Relaxed structures from a DFT study of interstitial H near the interface of pseudomorphic Si on Si0.75Ge0.25(001)

They can include metastable forms and reference structures, such as a clean host or a free molecule. Learned potentials proposed many of the starting structures, and made any amorphous part.

A periodic cell (Ge60HSi420, charge +1), relaxed in HSE06:
481
Lattice="12.287 12.287 0 -12.287 12.287 0 0 0 32.6992" pbc="T T T"
Si -0.617 1.872 0.687
Ge -1.847 5.525 0.709
Si 1.847 6.745 0.703
Si -6.767 7.998 0.701
Si 5.52 7.999 0.7
Ge -3.082 9.217 0.708
Ge 9.205 9.22 0.709
Ge 0.637 10.402 0.683
Si -7.978 11.671 0.71
Si 4.311 11.671 0.708
Si -4.299 12.889 0.68
Si 7.988 12.891 0.681
Si -0.615 14.158 0.686
Si -9.222 15.346 0.706
Si 3.066 15.346 0.705
Si -5.546 16.614 0.683
Si 6.741 16.614 0.684
Ge -1.847 17.812 0.709
Si 1.847 19.031 0.702
Ge 0.636 22.69 0.685
Si 2.427 4.894 2.044
Si -6.124 6.166 2.04
Si 6.164 6.166 2.037
Si 2.428 17.181 2.044
Ge 0.013 0.026 2.073
Si -1.217 3.666 2.091
Si -2.445 7.376 2.107
Si 1.243 8.556 2.094
Si -7.386 9.827 2.072
Si 4.903 9.828 2.072
Si -3.738 11.078 2.071
Si 8.549 11.081 2.073
Ge 0.016 12.311 2.07
Si -8.595 13.512 2.065
Si 3.697 13.512 2.062
Ge -4.909 14.752 2.066
Ge 7.378 14.752 2.068
Si -1.214 15.953 2.09
Si -2.444 19.664 2.106
Si 1.242 20.841 2.092
Si 0.608 4.315 3.436
Ge 4.288 5.547 3.412
Si -4.302 6.771 3.413
Si 3.069 9.22 3.441
Si -5.555 10.445 3.435
Si 6.731 10.449 3.438
Si -10.405 12.902 3.444
Si 1.887 12.899 3.439
Si -6.767 14.096 3.435
Si 5.52 14.098 3.438
Si 0.609 16.601 3.435
Ge 4.288 17.833 3.414
Si -4.302 19.06 3.411
Si 3.067 21.503 3.44
Si -3.038 3.057 3.454
Si -0.597 7.965 3.453
Ge -1.883 11.672 3.47
Ge 10.401 11.676 3.475
Si -3.036 15.342 3.451
Si -0.597 20.253 3.454
Ge 1.219 2.457 4.838
Ge -3.674 4.923 4.822
Si 0.005 6.132 4.825
Si 3.643 7.385 4.806
Si -4.924 8.593 4.755
Si 7.364 8.595 4.753
Si -1.21 9.796 4.795
Si -9.8 11.07 4.785
Si 2.493 11.075 4.79
Si -6.143 12.285 4.802
Si 6.145 12.289 4.807
Ge 1.23 14.742 4.83
Ge -7.374 15.943 4.841
Ge 4.916 15.945 4.845
Ge -3.672 17.21 4.817
Si 0.007 18.421 4.824
Si 3.643 19.672 4.808
Si -1.21 22.085 4.796
Si -2.474 13.54 4.858
Si 9.81 13.543 4.865
Si -7.988 11.71 6.149
Si -0.647 1.843 6.234
Si 3.059 3.075 6.244
Si -1.806 5.513 6.213
Si 1.84 6.743 6.183
Ge -6.756 7.95 6.162
Ge 5.529 7.959 6.159
Ge -3.066 9.159 6.16
Ge 0.629 10.462 6.179
Si 4.301 11.726 6.16
Si -4.324 12.925 6.173
Si 7.959 12.936 6.183
Si -0.636 14.12 6.218
Si 3.06 15.363 6.247
Si -5.515 16.574 6.215
Si 6.771 16.577 6.224
Si -1.806 17.8 6.209
Si 1.84 19.029 6.185
Ge -3.068 21.451 6.16
Ge 0.626 22.75 6.184
Si 1.219 8.574 7.531
Ge -7.361 9.87 7.547
Ge 4.928 9.877 7.549
Si 1.221 20.862 7.533
Si -0.002 0.029 7.596
Si -1.228 3.684 7.593
Si 2.448 4.92 7.574
Si -2.475 7.311 7.57
Ge -3.667 11.073 7.562
Ge 8.621 11.079 7.563
Si 0.004 12.313 7.591
Si -8.61 13.505 7.552
Si 3.692 13.524 7.572
Si -4.913 14.741 7.556
Si 7.372 14.75 7.573
Si -1.205 15.964 7.57
Si 2.455 17.209 7.576
Si -6.149 18.391 7.563
Si 6.138 18.39 7.577
Si -2.471 19.601 7.568
Si 0.619 4.305 8.946
Si 4.304 5.501 8.92
Si -4.309 6.703 8.917
Ge -0.625 7.986 8.945
Ge 3.032 9.232 8.94
Si -5.512 10.438 8.939
Si 6.773 10.456 8.942
Si -10.438 12.92 8.935
Si 1.851 12.924 8.931
Si -6.761 14.117 8.888
Si 5.528 14.161 8.924
Si -3.05 15.312 8.902
Si 9.21 15.345 8.942
Si 0.623 16.591 8.945
Si 4.303 17.779 8.933
Si -4.316 18.999 8.905
Ge -0.624 20.276 8.948
Ge 3.033 21.513 8.944
Si -1.808 11.673 8.961
Si 10.472 11.685 8.969
Si -3.653 17.168 10.225
Si 1.262 2.475 10.293
Si -3.724 4.885 10.29
Si 0.021 6.129 10.32
Ge 3.676 7.33 10.343
Ge -4.904 8.573 10.312
Ge 7.399 8.588 10.311
Si -1.231 9.848 10.347
Si -9.892 11.086 10.308
Si 2.394 11.091 10.309
Ge -6.116 12.296 10.309
Ge 6.176 12.318 10.314
Si -2.452 13.498 10.298
Si 9.822 13.511 10.304
Si 1.27 14.763 10.293
Si -7.428 15.92 10.256
Si 4.913 15.966 10.319
Si 0.03 18.42 10.32
Ge 3.693 19.62 10.344
Si -1.228 22.143 10.346
Si -5.436 16.269 11.445
Ge -0.59 1.81 11.676
Si 3.065 3.074 11.698
Ge -1.874 5.554 11.664
Si 1.813 6.74 11.725
Si -6.737 7.941 11.725
Si 5.52 8.031 11.696
Si -3.06 9.228 11.704
Si 9.227 9.259 11.71
Si 0.611 10.439 11.697
Ge -8.03 11.677 11.69
Ge 4.249 11.718 11.685
Si -4.243 12.868 11.701
Si 8.027 12.927 11.718
Ge -0.582 14.094 11.671
Si 3.072 15.38 11.687
Si 6.749 16.583 11.683
Ge -1.861 17.843 11.676
Si 1.826 19.024 11.724
Si 0.613 22.725 11.7
H -5.805 17.478 12.417
Si 1.244 8.608 13.048
Si 7.39 14.767 13.048
Si 1.251 20.892 13.044
Ge -1.231 3.69 13.098
Si 2.458 4.914 13.063
Si -2.5 7.397 13.063
Ge -7.363 9.796 13.106
Ge 4.906 9.855 13.123
Si -3.669 11.043 13.079
Si 8.61 11.082 13.078
Si 0.012 12.244 13.086
Si -8.65 13.528 13.067
Si 3.638 13.558 13.075
Si -4.868 14.677 13.069
Ge -1.217 15.972 13.098
Si 2.472 17.202 13.071
Si 6.152 18.404 13.08
Si -2.497 19.706 13.055
Si 0.01 24.531 13.084
Si 6.044 6.438 13.317
Si 0.649 4.296 14.44
Si -4.31 6.765 14.442
Ge -0.631 8.022 14.427
Si -1.837 11.662 14.432
Si 10.451 11.667 14.434
Si -10.447 12.862 14.435
Si 1.842 12.87 14.434
Ge -6.774 14.129 14.44
Ge 5.527 14.143 14.442
Si 0.66 16.586 14.439
Si 4.303 17.819 14.441
Ge -0.623 20.309 14.427
Si 4.232 5.538 14.506
Si 3.033 9.202 14.473
Si -5.494 10.451 14.465
Si 6.797 10.473 14.471
Si -3.098 15.395 14.451
Si 9.175 15.391 14.454
Si -4.26 19.104 14.509
Si 3.045 21.476 14.468
Ge 1.241 2.439 15.824
Si -3.699 4.936 15.814
Ge 0.015 6.131 15.837
Si -4.907 8.602 15.81
Si -1.243 9.865 15.834
Si -9.833 11.042 15.807
Si 2.448 11.053 15.815
Si -6.145 12.262 15.831
Si 6.139 12.277 15.836
Ge -2.481 13.519 15.819
Ge 9.807 13.523 15.817
Ge 1.242 14.729 15.828
Si -7.362 16 15.839
Si 4.916 16.009 15.829
Si -3.702 17.216 15.824
Ge 0.02 18.416 15.835
Si 3.692 19.65 15.812
Si -1.24 22.155 15.831
Si 3.663 7.396 15.852
Si 7.383 8.649 15.851
Si -0.624 1.847 17.214
Si -1.871 5.517 17.192
Si 1.859 6.771 17.229
Si -6.754 7.992 17.162
Si 5.531 8.002 17.179
Si -3.076 9.216 17.176
Si 9.227 9.236 17.199
Si 0.607 10.459 17.178
Si -7.997 11.662 17.168
Si 4.29 11.667 17.171
Si -4.337 12.889 17.203
Si 7.952 12.895 17.206
Si -0.624 14.136 17.214
Si -9.185 15.368 17.2
Si 3.106 15.371 17.199
Si -5.529 16.606 17.189
Si 6.758 16.605 17.177
Si -1.865 17.806 17.194
Si 1.882 19.052 17.205
Si 0.613 22.742 17.174
Si -0.001 0 18.541
Si -1.239 3.69 18.549
Si -6.144 6.156 18.529
Si 6.142 6.159 18.537
Si -2.46 7.376 18.531
Si 1.222 8.622 18.545
Si -7.375 9.826 18.525
Si 4.908 9.837 18.536
Si -3.695 11.05 18.54
Si -0.004 12.289 18.545
Si -8.591 13.51 18.531
Si 3.695 13.514 18.532
Si -4.923 14.75 18.536
Si 7.363 14.757 18.533
Si 2.467 17.203 18.549
Si -2.458 19.663 18.534
Si 1.234 20.899 18.53
Si 2.467 4.915 18.553
Si 8.595 11.066 18.554
Si -1.24 15.976 18.551
Si 0.612 4.304 19.889
Si 4.306 5.535 19.897
Si -4.303 6.765 19.884
Si -0.62 7.99 19.887
Si -9.214 9.221 19.884
Si 3.069 9.225 19.892
Si -5.537 10.44 19.887
Si 6.751 10.444 19.894
Si -1.85 11.67 19.888
Si 10.444 11.676 19.894
Si -10.441 12.906 19.883
Si 1.845 12.908 19.884
Si -6.759 14.131 19.891
Si 5.53 14.132 19.89
Si -3.081 15.357 19.894
Si 9.206 15.358 19.892
Si 0.614 16.593 19.888
Si 4.308 17.822 19.892
Si -4.301 19.054 19.888
Si -0.61 20.275 19.88
Si 1.228 2.46 21.235
Si -3.691 4.919 21.235
Si 0 6.149 21.237
Si 3.684 7.379 21.24
Si -4.919 8.602 21.24
Si 7.368 8.604 21.243
Si -1.235 9.83 21.24
Si -9.827 11.063 21.235
Si 2.458 11.068 21.24
Si -6.143 12.286 21.237
Si 6.144 12.291 21.241
Si -2.462 13.513 21.239
Si 9.827 13.518 21.242
Si 1.227 14.748 21.235
Si -7.371 15.975 21.241
Si 4.916 15.976 21.239
Si -3.691 17.206 21.238
Si 0.001 18.435 21.237
Si 3.686 19.665 21.237
Si -1.23 22.115 21.235
Si -0.615 1.846 22.587
Si 3.069 3.076 22.587
Si -1.845 5.531 22.584
Si 1.841 6.762 22.588
Si -6.76 7.988 22.589
Si 5.527 7.989 22.592
Si -3.076 9.216 22.59
Si 9.215 9.216 22.588
Si 0.612 10.448 22.586
Si -7.987 11.676 22.587
Si 4.3 11.679 22.59
Si -4.302 12.898 22.59
Si 7.987 12.9 22.591
Si -0.616 14.131 22.585
Si 3.07 15.364 22.586
Si -5.529 16.588 22.591
Si 6.758 16.588 22.589
Si -1.844 17.818 22.584
Si 1.843 19.049 22.587
Si 0.614 22.733 22.583
Si -0.002 0.001 23.935
Si -1.23 3.689 23.936
Si 2.455 4.918 23.937
Si -6.145 6.144 23.937
Si 6.141 6.144 23.939
Si -2.459 7.372 23.936
Si 1.226 8.605 23.937
Si -7.373 9.833 23.937
Si 4.914 9.834 23.938
Si -3.687 11.058 23.942
Si 8.601 11.058 23.94
Si -0.003 12.29 23.937
Si -8.603 13.519 23.936
Si 3.684 13.521 23.937
Si -4.915 14.743 23.938
Si 7.373 14.745 23.937
Si -1.23 15.974 23.935
Si 2.455 17.205 23.936
Si -2.458 19.659 23.936
Si 1.228 20.892 23.936
Si -3.072 3.071 25.287
Si 0.613 4.304 25.287
Si 4.298 5.53 25.286
Si -4.3 6.756 25.286
Si -0.616 7.988 25.287
Si -9.216 9.219 25.285
Si 3.07 9.22 25.285
Si -5.531 10.444 25.289
Si 6.757 10.444 25.288
Si -1.844 11.675 25.29
Si 10.444 11.674 25.289
Si -10.446 12.905 25.285
Si 1.841 12.906 25.286
Si -6.76 14.13 25.286
Si 5.528 14.131 25.285
Si -3.072 15.357 25.287
Si 0.613 16.591 25.286
Si 4.299 17.817 25.285
Si -4.3 19.043 25.287
Si -0.615 20.275 25.286
Si 1.228 2.461 26.636
Si -3.689 4.912 26.636
Si -0.002 6.145 26.638
Si 3.684 7.375 26.632
Si -4.914 8.6 26.635
Si 7.373 8.6 26.635
Si -1.229 9.831 26.637
Si -9.83 11.062 26.634
Si 2.457 11.063 26.634
Si -6.147 12.287 26.637
Si 6.141 12.288 26.635
Si -2.458 13.517 26.641
Si 9.829 13.517 26.64
Si 1.228 14.749 26.637
Si -7.374 15.973 26.634
Si 4.914 15.973 26.634
Si -3.689 17.198 26.637
Si -0.002 18.432 26.637
Si 3.685 19.661 26.631
Si -1.228 22.118 26.637
Si -0.613 1.847 27.989
Si 3.072 3.074 27.985
Si -1.847 5.525 27.985
Si 1.844 6.761 27.984
Si -6.758 7.983 27.98
Si 5.529 7.983 27.979
Si -3.073 9.217 27.987
Si 9.215 9.217 27.986
Si 0.616 10.446 27.984
Si -7.99 11.675 27.988
Si 4.298 11.675 27.987
Si -4.305 12.901 27.986
Si 7.982 12.902 27.986
Si -0.613 14.134 27.989
Si 3.073 15.361 27.985
Si -5.534 16.584 27.987
Si 6.754 16.584 27.986
Si -1.846 17.813 27.985
Si 1.844 19.048 27.983
Si 0.616 22.733 27.984
Si -1.23 3.688 29.343
Si 2.459 4.919 29.333
Si 6.135 6.14 29.332
Si -2.464 7.368 29.331
Si 1.233 8.605 29.334
Si -7.37 9.825 29.327
Si 4.917 9.826 29.326
Si -3.688 11.061 29.337
Si 8.6 11.061 29.336
Si -12.282 12.289 29.334
Si 0.005 12.289 29.334
Si -8.602 13.52 29.339
Si 3.686 13.52 29.338
Si -4.922 14.741 29.339
Si 7.365 14.741 29.338
Si -1.23 15.974 29.343
Si 2.459 17.206 29.333
Si 6.134 18.427 29.332
Si -2.463 19.656 29.331
Si 1.233 20.892 29.334
Si 0.622 4.304 30.686
Si 4.295 5.53 30.693
Si -4.312 6.757 30.677
Si -0.616 7.981 30.671
Si -9.204 9.21 30.683
Si 3.083 9.21 30.683
Si -5.535 10.445 30.683
Si 6.753 10.445 30.681
Si -1.839 11.68 30.68
Si 10.447 11.681 30.68
Si -10.442 12.902 30.689
Si 1.846 12.902 30.688
Si -6.763 14.131 30.697
Si 5.524 14.131 30.697
Si -3.079 15.354 30.687
Si 9.208 15.354 30.687
Si 0.622 16.591 30.685
Si 4.295 17.818 30.693
Si -4.312 19.045 30.677
Si -0.616 20.269 30.671
Si 1.231 2.46 32.039
Si -3.715 4.911 32.022
Si 0.02 6.154 32.029
Si -4.946 8.593 32.025
Si 7.342 8.594 32.025
Si -1.232 9.824 32.002
Si -9.789 11.062 32.023
Si 2.499 11.061 32.023
Si -6.145 12.283 32.042
Si 6.144 12.283 32.041
Si -2.454 13.516 32.043
Si 9.833 13.516 32.043
Si 1.232 14.747 32.038
Si -7.386 15.974 32.048
Si 4.901 15.975 32.048
Si -3.714 17.198 32.021
Si 0.02 18.441 32.028
Si -1.232 22.113 32.003
Si 3.684 7.372 32.05
Si 3.684 19.658 32.05

A periodic cell (Ge60HSi420, net moment 1 μB), relaxed in HSE06:
481
Lattice="12.287 12.287 0 -12.287 12.287 0 0 0 32.6992" pbc="T T T"
Si -0.616 1.869 0.688
Ge -1.847 5.522 0.71
Si 1.848 6.743 0.705
Si -6.767 7.995 0.701
Si 5.521 7.996 0.702
Ge -3.08 9.215 0.708
Ge 9.206 9.217 0.71
Ge 0.638 10.399 0.684
Si -7.977 11.669 0.711
Si 4.314 11.667 0.708
Si -4.298 12.887 0.681
Si 7.989 12.888 0.682
Si -0.614 14.156 0.687
Si -9.221 15.344 0.707
Si 3.067 15.343 0.705
Si -5.545 16.612 0.684
Si 6.742 16.612 0.685
Ge -1.847 17.81 0.71
Si 1.846 19.027 0.7
Ge 0.636 22.688 0.686
Si 2.429 4.892 2.047
Si -6.123 6.163 2.041
Si 6.164 6.163 2.04
Si 2.429 17.178 2.044
Ge 0.013 0.023 2.074
Si -1.215 3.663 2.093
Si -2.443 7.374 2.108
Si 1.245 8.553 2.096
Si -7.385 9.823 2.072
Si 4.904 9.825 2.074
Si -3.736 11.075 2.072
Si 8.55 11.078 2.075
Ge 0.017 12.308 2.071
Si -8.594 13.509 2.066
Si 3.7 13.508 2.061
Ge -4.908 14.749 2.068
Ge 7.379 14.75 2.07
Si -1.214 15.95 2.091
Si -2.445 19.661 2.108
Si 1.241 20.836 2.09
Si 0.609 4.311 3.438
Ge 4.29 5.542 3.416
Si -4.3 6.769 3.414
Si 3.072 9.215 3.444
Si -5.554 10.441 3.435
Si 6.732 10.445 3.44
Si -10.404 12.898 3.445
Si 1.893 12.893 3.437
Si -6.766 14.093 3.437
Si 5.522 14.094 3.439
Si 0.611 16.598 3.436
Ge 4.288 17.829 3.415
Si -4.301 19.056 3.414
Si 3.066 21.495 3.436
Si -3.036 3.053 3.456
Si -0.595 7.962 3.455
Ge -1.882 11.668 3.471
Ge 10.402 11.672 3.478
Si -3.036 15.339 3.453
Si -0.597 20.25 3.454
Ge 1.221 2.453 4.839
Ge -3.672 4.92 4.824
Si 0.008 6.129 4.827
Si 3.646 7.382 4.81
Si -4.923 8.59 4.757
Si 7.364 8.591 4.758
Si -1.208 9.793 4.797
Si -9.803 11.06 4.78
Si 2.496 11.071 4.792
Si -6.142 12.28 4.802
Si 6.146 12.285 4.81
Ge 1.236 14.735 4.825
Ge -7.372 15.939 4.845
Ge 4.917 15.941 4.847
Ge -3.672 17.205 4.821
Si 0.007 18.417 4.825
Si 3.643 19.668 4.808
Si -1.212 22.08 4.798
Si -2.472 13.535 4.857
Si 9.81 13.54 4.867
Si -7.991 11.699 6.139
Si -0.646 1.839 6.236
Si 3.06 3.067 6.246
Si -1.803 5.51 6.215
Si 1.844 6.737 6.187
Ge -6.755 7.947 6.163
Ge 5.532 7.953 6.167
Ge -3.065 9.157 6.162
Ge 0.632 10.456 6.182
Si 4.303 11.72 6.164
Si -4.324 12.925 6.174
Si 7.96 12.931 6.186
Si -0.627 14.113 6.21
Si 3.061 15.36 6.247
Si -5.514 16.569 6.221
Si 6.772 16.573 6.225
Si -1.803 17.795 6.211
Si 1.84 19.026 6.186
Ge -3.067 21.445 6.165
Ge 0.626 22.746 6.184
Si 1.225 8.569 7.536
Ge -7.361 9.866 7.546
Si -8.609 13.488 7.542
Si 1.219 20.858 7.535
Si -0.002 0.025 7.598
Si -1.224 3.681 7.595
Si 2.456 4.915 7.577
Si -2.472 7.308 7.572
Ge 4.929 9.873 7.556
Ge -3.666 11.072 7.564
Ge 8.618 11.074 7.57
Si 0.005 12.309 7.59
Si 3.692 13.521 7.574
Si -4.912 14.736 7.562
Si 7.373 14.747 7.575
Si -1.198 15.951 7.56
Si 2.454 17.206 7.577
Si -6.147 18.386 7.573
Si 6.139 18.387 7.577
Si -2.475 19.594 7.572
Si 0.625 4.301 8.948
Si 4.308 5.49 8.931
Si -4.307 6.7 8.918
Ge -0.62 7.981 8.947
Si -5.513 10.437 8.941
Si -10.436 12.917 8.932
Si 1.851 12.922 8.932
Si -6.769 14.11 8.88
Si 5.529 14.159 8.926
Si -3.04 15.313 8.896
Si 9.212 15.342 8.943
Si 0.621 16.588 8.943
Si 4.303 17.778 8.933
Si -4.314 18.99 8.917
Ge -0.627 20.272 8.949
Ge 3.033 21.512 8.944
Ge 3.036 9.225 8.951
Si 6.773 10.449 8.952
Si -1.807 11.673 8.964
Si 10.472 11.681 8.972
Si -7.41 15.9 10.247
Si -3.659 17.142 10.217
Si 1.27 2.472 10.295
Si -3.722 4.882 10.291
Si 0.029 6.126 10.323
Ge -4.902 8.57 10.311
Ge 7.387 8.577 10.321
Si -1.228 9.845 10.347
Si -9.891 11.085 10.309
Si 2.396 11.092 10.311
Ge -6.112 12.298 10.307
Ge 6.173 12.318 10.317
Si -2.457 13.497 10.296
Si 9.823 13.509 10.306
Si 1.267 14.762 10.293
Si 4.912 15.966 10.32
Si 0.023 18.415 10.322
Ge 3.692 19.619 10.345
Si -1.233 22.139 10.35
Ge 3.693 7.327 10.353
Si -5.426 16.232 11.412
Ge -0.585 1.809 11.675
Si 3.077 3.08 11.691
Ge -1.868 5.548 11.664
Si 1.822 6.737 11.727
Si -6.737 7.941 11.724
Si 5.52 8.035 11.729
Si -3.055 9.217 11.704
Si 9.222 9.254 11.713
Si 0.613 10.438 11.698
Ge -8.027 11.68 11.687
Ge 4.244 11.731 11.693
Si -4.241 12.863 11.706
Si 8.026 12.925 11.719
Ge -0.587 14.095 11.669
Si 3.067 15.388 11.688
Si 6.749 16.583 11.683
Ge -1.877 17.844 11.668
Si 1.82 19.026 11.722
Si 0.612 22.725 11.699
H -5.827 17.486 12.394
Si 1.249 8.608 13.049
Si -4.867 14.674 13.044
Si 7.39 14.767 13.049
Si 1.247 20.894 13.045
Ge -1.225 3.688 13.1
Si 2.472 4.915 13.069
Si -2.496 7.39 13.062
Ge -7.363 9.799 13.104
Ge 4.903 9.865 13.117
Si -3.665 11.032 13.071
Si 8.608 11.081 13.079
Si 0.01 12.245 13.085
Si -8.644 13.534 13.065
Si 3.632 13.571 13.075
Ge -1.227 15.976 13.094
Si 2.466 17.208 13.071
Si 6.151 18.404 13.08
Si -2.508 19.7 13.062
Si 0.011 24.531 13.085
Si 6.038 6.46 13.346
Si 0.657 4.3 14.438
Si -4.31 6.765 14.44
Ge -0.628 8.022 14.426
Si -1.839 11.661 14.429
Si 10.45 11.667 14.433
Si -10.443 12.866 14.431
Si 1.839 12.873 14.434
Ge -6.764 14.139 14.432
Ge 5.525 14.145 14.442
Si -3.112 15.397 14.443
Si 0.651 16.589 14.435
Si 4.301 17.821 14.44
Ge -0.631 20.312 14.425
Si 4.237 5.56 14.514
Si 3.037 9.203 14.474
Si -5.491 10.451 14.461
Si 6.794 10.471 14.472
Si 9.177 15.392 14.453
Si -4.276 19.12 14.517
Si 3.044 21.478 14.465
Ge 1.244 2.442 15.823
Si -3.699 4.937 15.814
Ge 0.018 6.133 15.838
Si -4.908 8.603 15.808
Si -1.242 9.866 15.831
Si -9.832 11.045 15.805
Si 2.446 11.054 15.812
Si -6.145 12.267 15.822
Si 6.139 12.278 15.834
Ge -2.484 13.524 15.809
Ge 9.807 13.524 15.817
Ge 1.237 14.733 15.825
Si -7.366 16.009 15.829
Si 4.915 16.012 15.829
Si -3.704 17.225 15.814
Ge 0.014 18.42 15.834
Si 3.69 19.653 15.811
Si -1.242 22.158 15.834
Si 3.656 7.395 15.857
Si 7.391 8.653 15.856
Si -0.622 1.851 17.212
Si -1.869 5.521 17.191
Si 1.854 6.784 17.237
Si -6.755 7.995 17.16
Si 5.53 8.006 17.174
Si -3.076 9.219 17.174
Si 9.225 9.251 17.208
Si 0.605 10.463 17.178
Si -7.995 11.666 17.163
Si 4.289 11.668 17.169
Si -4.338 12.893 17.197
Si 7.952 12.899 17.206
Si -0.63 14.14 17.21
Si -9.181 15.375 17.197
Si 3.103 15.374 17.197
Si -5.531 16.61 17.18
Si 6.757 16.609 17.176
Si -1.872 17.81 17.191
Si 1.879 19.055 17.202
Si 0.613 22.746 17.172
Si 0 0.004 18.541
Si -1.239 3.693 18.548
Si -6.146 6.159 18.528
Si 6.141 6.164 18.532
Si -2.461 7.379 18.53
Si -7.375 9.831 18.522
Si 4.908 9.838 18.535
Si -3.697 11.055 18.536
Si -0.007 12.294 18.542
Si -8.591 13.515 18.528
Si 3.693 13.517 18.53
Si -4.925 14.756 18.529
Si 7.363 14.76 18.533
Si -1.243 15.981 18.547
Si 2.465 17.206 18.547
Si -2.46 19.67 18.533
Si 1.232 20.902 18.528
Si 2.465 4.921 18.551
Si 1.214 8.629 18.552
Si 8.598 11.076 18.562
Si 0.612 4.309 19.888
Si 4.306 5.54 19.893
Si -4.304 6.769 19.883
Si -0.626 7.997 19.891
Si -9.215 9.225 19.882
Si 3.067 9.229 19.892
Si -5.538 10.444 19.884
Si 6.75 10.449 19.893
Si -1.853 11.674 19.886
Si 10.446 11.684 19.898
Si -10.44 12.91 19.881
Si 1.843 12.911 19.882
Si -6.758 14.135 19.887
Si 5.528 14.136 19.888
Si -3.084 15.361 19.89
Si 9.206 15.362 19.892
Si 0.611 16.596 19.886
Si 4.306 17.825 19.89
Si -4.303 19.057 19.885
Si -0.611 20.278 19.878
Si 1.228 2.463 21.234
Si -3.691 4.923 21.234
Si -0.002 6.152 21.236
Si 3.683 7.382 21.238
Si -4.921 8.606 21.238
Si 7.367 8.607 21.24
Si -1.24 9.836 21.242
Si -9.827 11.067 21.233
Si 2.456 11.071 21.239
Si -6.143 12.29 21.234
Si 6.143 12.294 21.24
Si -2.465 13.517 21.236
Si 9.828 13.525 21.245
Si 1.226 14.751 21.233
Si -7.372 15.978 21.238
Si 4.914 15.979 21.238
Si -3.692 17.209 21.234
Si 0 18.439 21.235
Si 3.684 19.668 21.235
Si -1.23 22.119 21.235
Si -0.614 1.851 22.589
Si 3.07 3.079 22.585
Si -1.846 5.534 22.584
Si 1.841 6.765 22.587
Si -6.761 7.991 22.588
Si 5.526 7.992 22.59
Si -3.08 9.22 22.592
Si 9.214 9.219 22.587
Si 0.61 10.451 22.585
Si -7.987 11.679 22.585
Si 4.298 11.682 22.589
Si -4.303 12.901 22.588
Si 7.986 12.903 22.591
Si -0.618 14.134 22.583
Si 3.068 15.366 22.585
Si -5.53 16.591 22.588
Si 6.757 16.591 22.588
Si -1.845 17.82 22.582
Si 1.842 19.052 22.585
Si 0.614 22.736 22.583
Si -0.002 0.004 23.935
Si -1.229 3.693 23.938
Si 2.455 4.92 23.935
Si -6.146 6.147 23.936
Si 6.141 6.147 23.937
Si -2.46 7.375 23.936
Si 1.225 8.608 23.936
Si -7.374 9.835 23.935
Si 4.913 9.836 23.936
Si -3.69 11.062 23.942
Si 8.601 11.06 23.939
Si -0.004 12.293 23.936
Si -8.603 13.522 23.934
Si 3.683 13.524 23.937
Si -4.916 14.746 23.936
Si 7.372 14.747 23.937
Si -1.231 15.977 23.933
Si 2.455 17.207 23.935
Si -2.459 19.661 23.935
Si 1.227 20.894 23.935
Si -3.072 3.073 25.287
Si 0.613 4.307 25.287
Si 4.298 5.531 25.285
Si -4.301 6.758 25.286
Si -0.617 7.99 25.286
Si -9.217 9.22 25.284
Si 3.07 9.221 25.284
Si -5.533 10.446 25.289
Si 6.756 10.445 25.287
Si -1.845 11.676 25.289
Si 10.444 11.676 25.288
Si -10.446 12.907 25.285
Si 1.84 12.908 25.285
Si -6.76 14.132 25.285
Si 5.528 14.133 25.285
Si -3.073 15.359 25.285
Si 0.612 16.592 25.285
Si 4.298 17.818 25.285
Si -4.301 19.045 25.285
Si -0.616 20.276 25.285
Si 1.228 2.463 26.636
Si -3.689 4.913 26.637
Si -0.002 6.147 26.638
Si 3.684 7.376 26.631
Si -4.915 8.601 26.635
Si 7.373 8.601 26.634
Si -1.23 9.832 26.637
Si -9.83 11.064 26.634
Si 2.456 11.064 26.634
Si -6.148 12.289 26.637
Si 6.141 12.289 26.635
Si -2.459 13.519 26.64
Si 9.829 13.518 26.64
Si 1.227 14.75 26.636
Si -7.374 15.974 26.633
Si 4.913 15.975 26.634
Si -3.69 17.199 26.636
Si -0.003 18.433 26.636
Si 3.684 19.662 26.631
Si -1.229 22.119 26.636
Si -0.613 1.847 27.989
Si 3.073 3.074 27.986
Si -1.846 5.526 27.986
Si 1.844 6.762 27.984
Si -6.759 7.984 27.98
Si 5.529 7.984 27.979
Si -3.073 9.217 27.987
Si 9.215 9.217 27.986
Si 0.616 10.446 27.984
Si -7.99 11.675 27.988
Si 4.298 11.675 27.986
Si -4.305 12.902 27.986
Si 7.982 12.902 27.985
Si -0.614 14.134 27.989
Si 3.073 15.362 27.985
Si -5.534 16.584 27.986
Si 6.754 16.584 27.986
Si -1.847 17.812 27.985
Si 1.843 19.048 27.983
Si 0.616 22.733 27.984
Si -1.23 3.688 29.344
Si 2.459 4.919 29.333
Si 6.135 6.14 29.332
Si -2.463 7.368 29.331
Si 1.233 8.605 29.334
Si -7.37 9.825 29.327
Si 4.918 9.825 29.326
Si -3.688 11.061 29.337
Si 8.6 11.061 29.336
Si -12.282 12.289 29.334
Si 0.005 12.289 29.334
Si -8.602 13.52 29.339
Si 3.686 13.52 29.338
Si -4.922 14.741 29.339
Si 7.366 14.741 29.338
Si -1.23 15.974 29.343
Si 2.459 17.206 29.332
Si 6.134 18.427 29.332
Si -2.464 19.655 29.33
Si 1.232 20.891 29.334
Si 0.622 4.303 30.686
Si 4.296 5.529 30.694
Si -4.312 6.756 30.677
Si -0.615 7.98 30.671
Si -9.204 9.209 30.683
Si 3.084 9.209 30.683
Si -5.534 10.444 30.683
Si 6.754 10.443 30.681
Si -1.839 11.679 30.68
Si 10.448 11.68 30.68
Si -10.442 12.901 30.69
Si 1.846 12.901 30.688
Si -6.763 14.13 30.698
Si 5.525 14.13 30.697
Si -3.078 15.353 30.688
Si 9.208 15.353 30.688
Si 0.621 16.589 30.685
Si 4.295 17.816 30.693
Si -4.312 19.044 30.678
Si -0.616 20.267 30.671
Si 1.231 2.459 32.04
Si -3.714 4.91 32.022
Si 0.021 6.153 32.03
Si -4.946 8.591 32.025
Si 7.342 8.592 32.026
Si -1.231 9.823 32.003
Si -9.789 11.06 32.024
Si 2.5 11.06 32.023
Si -6.144 12.281 32.043
Si 6.145 12.281 32.041
Si -2.453 13.514 32.044
Si 9.833 13.515 32.044
Si 1.232 14.745 32.038
Si -7.386 15.973 32.049
Si 4.902 15.973 32.048
Si -3.714 17.197 32.022
Si 0.019 18.438 32.027
Si -1.232 22.111 32.003
Si 3.684 7.37 32.051
Si 3.684 19.657 32.05
